Simulation summary

Within optB86b-vdW, an antiparallel bilayer of GaSe-type InTe in AbbA CbbC stacking (sites lettered from the bottom, anions in capitals) (remark: not checked against measurements) is found to have a valence band maximum with respect to the top-surface vacuum level of -5.180 eV and an energy of the conduction band bottom with the top-side vacuum level set to zero of -4.244 eV.